LAK on r2SCAN geometries predicts that an O atom (bonded to 3 In and 1 Zn; 3.22 Å from the defect) at an O vacancy (charge 0; the missing O was bonded to 3 In; nearest metals In at 1.6 Å, In at 1.7 Å, In at 2.0 Å and In at 3.8 Å) in amorphous oxide of In and Zn in the atomic ratio 5:1 (remark: such values missed their lab check; a learned potential made the glass) has a ¹⁷O C_Q of -0.84 MHz.
harmonic transition-state theory on optB88-vdW//rev-vdW-DF2 gives the reaction Cu(hfac)(vtms)* → Cu(CF3C(O)CC(CF3)O)(vtms)* + H* on Al-terminated θ-CuAl2(001) precovered with 5.5 C2H5 per nm² (1.83 nm² cell, hfac: hexafluoroacetylacetonate, vtms: vinyltrimethylsilane, SiC5H12) (remark: the same calculation in rev-vdW-DF2 missed its lab check on clean surfaces' barriers; the surface itself rearranges; it may split as it lands; the layer rearranges into a higher form than its reference, and a lower one may exist; may be too fast, as any rise to the separated fragments isn't counted) a 200 °C forward rate constant, log10(k/s⁻¹) of -21.9, a 300 °C forward rate constant, log10(k/s⁻¹) of -16.2 and a 400 °C forward rate constant, log10(k/s⁻¹) of -12.2.
rev-vdW-DF2 predicts that CH3 adsorbed on Si-terminated IrSi(011) (axes b < a < c) precovered with 5.1 F per nm² (simulation cell of 1.57 nm² in the surface plane) has a smallest bond length between C of the adsorbate and Ir of the surface of 2.18 Å and a longest C–H bond in the adsorbed species of 1.10 Å.
B3LYP-D4/C-PCM gives the second transition structure in the reaction where the H2PO4⁻ anion cleaves the Si–N bond of Si(OH)F2–NHSiH3 (a molecular model of silicon nitride) in water (3 further explicit waters, etchant at 1 mol/L, associative path; at this point: H transfer) a r(Si–N_leaving) of 1.802 Å and a magnitude of the imaginary frequency ν‡ of 996 cm⁻¹.
r2SCAN+rVV10 with HSE06 band edges predicts that bismuth-site arsenic (AsBi) in BiSbTe3 (No. 10) (atomically ordered alloy, growth limit most favourable to defect formation, arsenic and bismuth chemical potentials of -0.01 and -0.67 eV, respectively, measured from the elements) (remark: an unsure finite-size correction; not checked against measurements) has a formation energy in the 0 charge state with the Fermi level at the valence band maximum of 0.14 eV and a formation energy for EF in the middle of the band gap of 0.14 eV.
r2SCAN meta-GGA gives Sb on N's site in wurtzite AlN (P63mc) (net spin 1 μB at charge +1 and 0 μB at charge 0) (remark: the carrier changes its orbital on the way; from an extrapolated curve; such barriers missed their lab check, and real ones can be far lower) a classical activation energy for hole capture at charge 0, from the CC diagram of 0.26 eV.
PBE0-D3(BJ)//ωB97X-D3(BJ) gives the gas-phase dissociation CoCp(C4H6) → CoCp + 1,3-C4H6 (ligand: butadiene) (remark: not checked against measurements) a 0 K bond dissociation energy of 2.32 eV.
r2SCAN-D4//ωB97X-D3(BJ) gives the vapor-phase conversion of PtF6 and SiCl4 into PtClF5 and SiCl3F by exchange of ligands (remark: not checked against measurements; DFT didn't confirm the whole path; strong spin-orbit coupling is left out) a relative enthalpy of the triplet transition state for step 2 of 2 at 298 K (separated reactants = 0) of 6.8 kJ/mol.